Computed values

Task: estimate the GGA-PBE result for In$_3$GaAs$_2$Sb$_2$ (R3m, no. 160) (+1% uniaxial strain along [11-20], other dimensions held).
Answer: avg. NN distance r$_{NN}$ 2.695 angstrom, shortest Ga–neighbor distance in the first coordination shell 2.691 angstrom and maximum first-shell Ga–neighbour separation r$_{max}$ 2.732 angstrom

Q: What does PET-OMAD-S (machine-learned potential) give for Li$_2$BaGa$_2$ (I4/mmm, no. 139)?
A: The E$_f$ is -0.29 eV atom⁻¹.

Task: estimate the SevenNet-l3i5 (machine-learned potential) result for CdSn$_2$CuO$_4$ (P4mm, no. 99) (remark: doubtful: it includes the strain energy of another functional's geometry).
Answer: E$_f$ -0.88 eV atom⁻¹

Q: What does GGA-PBEsol give for Na2InPb (F-43m)?
A: The lowest Γ-point phonon frequency excluding acoustic modes (imaginary reported as negative) is 69.73 cm-1.

Task: estimate the GGA-PBEsol result for Co$_9$Cu$_5$ (P3m1, no. 156) (-2.4% biaxial strain in the (0001) plane, other dimensions held).
Answer: avg. NN distance r$_{NN}$ 2.400 angstrom, shortest Cu–neighbor distance in the first coordination shell 2.407 angstrom and maximum first-shell Cu–neighbour separation r$_{max}$ 2.513 angstrom

Q: What does LDA give for Si$_8$CGe$_7$ (C2, no. 5) (-0.75% biaxial strain in the (001) plane)?
A: The direction-averaged hole mass m$_h$ (harmonic mean) is 0.224 m0.

Q: What does PET-MAD-S 1.6 (machine-learned potential) give for HfZr2TiO8 (Cmmm) (-1% biaxial strain in the (001) plane)?
A: The cell volume per atom is 12.0 Å3/atom.

Task: estimate the GGA-PBEsol result for VNi$_2$Si (Fm$\bar{3}$m, no. 225).
Answer: DOS within ~0.2 eV of E$_F$ 0.849 states/eV per atom and average Fermi velocity 2.815 10⁵ m/s